Computed values

Task: estimate the HSE06 hybrid DFT result for tetragonal NiVCaAs₂ (I4̄m2, #119) (on the lattice of SrVNiAs2).
Answer: magnetic moment per atom 0.2 μB per atom

Task: estimate the HSE06 hybrid DFT result for monoclinic LiC₂N₂Br (C2/m, #12) (remark: doubtful).
Answer: hole effective mass (harmonic mean over directions) 2.402 m_e

Q: What does revTPSS give for cubic Fe₃Mn (Pm3̄m, #221)?
A: The density of states N(E) averaged over approximately EF ± 0.2 eV is 1.210 states/eV per atom, the avg. Fermi velocity vF is 2.536 10⁵ m/s, the near-EF spin polarization is -25.89 % and the maximum site-projected spin moment is 3.012 μ_B.

Task: estimate the r²SCAN+D3(BJ) result for Ag2Ga2S3Se (R3m).
Answer: ρ_calc 4.675 g cm⁻³, mean NN distance 2.376 Å, lattice parameter a 3.854 Å, length of lattice vector c 43.94 Å and mean distance d_avg of the 4 nearest atoms from the Ag site 2.455 Å

Task: estimate the SCAN result for orthorhombic Al₂GaB₂N₅ (Imm2, #44).
Answer: computed lowest direct band-gap energy E_dir 3.372 eV

Q: What does DFT (PBEsol) give for tetragonal TlCs₄I₄Cl (I4, #79)?
A: The incompressibility is 11 GPa.

Task: estimate the DFT-LDA result for K2GeSeTe (P21/m).
Answer: computed bandgap 0.8 eV

Q: What does HSE06 hybrid DFT give for monoclinic AgRbO₂ (C2/c, #15)?
A: The computed lowest direct band-gap energy E_dir is 3.164 eV.

Q: What does r2SCAN meta-GGA give for tetragonal Ta₂Si (I4/mcm, #140) (-1.2% biaxial strain in the (110) plane)?
A: The computed bandgap is 0.0 eV.
When unstrained Ta2Si (I4/mcm) is measured, the band gap is 0 eV (metallic, no gap).

Q: What does mBEEF give for rhombohedral ZnMg₃STe₃ (R3m, #160)?
A: The hole effective mass (harmonic mean over directions) is 0.520 m_e.

Q: What does OFR2 give for NaO3 (P21) (+1% uniaxial strain along [001])?
A: The computed bandgap is 0.0 eV.

Task: estimate the r2SCAN meta-GGA result for orthorhombic CaO₂ (Pna2₁, #33) (-3% biaxial strain in the (001) plane).
Answer: lowest zone-centre optic mode frequency (negative when imaginary) 135.2 cm⁻¹, average high-frequency dielectric constant 3.256 and n_avg (long-wavelength limit, mean over directions) 1.804
Experimentally, unstrained CaO2 (tetragonal, I4/mmm) has a refractive index of 1.895 (at 589 nm).

Q: What does PET-OMat-S (machine-learned potential) give for tetragonal Ti₂BaAs₂O (P4/mmm, #123)?
A: The cell volume per atom is 20 Å³/atom.

Task: estimate the HSE06 hybrid DFT result for Ca2BiInS5 (Cmc21).
Answer: cell volume per atom 24 Å³/atom

Q: What does r2SCAN meta-GGA give for orthorhombic ZnSiN2 (Pna21) (-0.5% biaxial strain in the (001) plane)?
A: The lowest zone-centre optic mode frequency (negative when imaginary) is 146.1 cm⁻¹, the average high-frequency dielectric constant is 4.785 and the n_avg (long-wavelength limit, mean over directions) is 2.188.
Experiment gives ZnSiN2 (Pna21) a refractive index of 2.18 (film, at 676.4 nm, in the basal plane, TM guided mode, assumed to be n_y).

Q: What does HSE12s give for orthorhombic Al₂BN₂P (Imm2, #44) (on the lattice of Ga2BN2P)?
A: The computed lowest direct band-gap energy E_dir is 2.380 eV.